Sn$_2$MnTe$_4$ [C2/m], ↑↑ spin arrangement; r²SCAN; N(E) within ~0.4 eV of E$_F$: 0.433 states/eV per atom; electron spin polarization in an energy window around E$_F$: 4.40 %; largest atomic spin magnetic moment: 4.178 μ_B
TaNbWMo [P4/nmm]; r²SCAN; volume per atom: 17 Å3/atom
Zn4N [Pm-3m]; MS-PBEl; volume per atom: 14 Å3/atom
ZrMo$_5$ [Cmmm]; r²SCAN; crystal density: 9.608 g/cc; average nearest-neighbour interatomic distance: 2.743 Å; cell length a: 4.514 Å; cell parameter along the b axis: 9.666 Å; c: 4.523 Å; Zr-site bond length averaged over the 8 nearest neighbours: 2.804 Å
LaAlTiO$_5$ [C2/c], in the unit cell of LaAlSiO$_5$; GGA-PBEsol; m$_h$* (harmonic average over directions): 2.821 mₑ; median energy of optical excitations: 8.224 eV
La$_6$Co$_2$Mn [P$\bar{3}$1m]; SevenNet-0 (machine-learned potential); lowest zone-center optical phonon frequency (negative if imaginary): -40.27 cm⁻¹
LaCuGa$_3$ [I4mm], [110] axis strained uniaxially by -1%; MACE-MPA-0 (machine-learned potential); ΔE vs. the undeformed cell: 0.539 meV per atom; uniaxial tensile stress (negative in compression): -0.886 GPa
SrGeSe$_2$ [Pmc2$_1$]; PET-OMat-S (machine-learned potential); bulk modulus K: 34 GPa
SnSi$_5$C$_6$ [R3]; r2SCAN+rVV10; m$_h$* (harmonic average over directions): 0.628 mₑ
In$_2$B$_2$NAs$_3$ [Amm2], at 9 GPa; rVV10; N(E) within ~0.2 eV of E$_F$: 0.408 states/eV per atom
FeB-type HfSi [Pnma]; optB88-vdW; formation energy from the elements: -0.8 eV per atom [experiment: formation enthalpy = -34 kcal/mol (298 K, listed as formation energy)]
Lu$_2$ZnPtO$_6$ [C2/m]; MACE-MPA-0 (machine-learned potential); lowest zone-center optical phonon frequency (negative if imaginary): -89.18 cm⁻¹
Ti$_3$VC$_4$ [Cmmm]; MACE-MPA-0 (machine-learned potential); lowest zone-center optical phonon frequency (negative if imaginary): 186.3 cm⁻¹
V$_3$CuN [Pm$\bar{3}$m]; GGA-PBEsol; formation energy from the elements: -0.5 eV per atom
Ga3AuO6 [P-1]; r²SCAN; m$_h$* (harmonic average over directions): 2.407 mₑ
Fe3Co2PtNi2 [Fmmm]; DFT-LDA; net magnetic moment μ: 1.6 μB/atom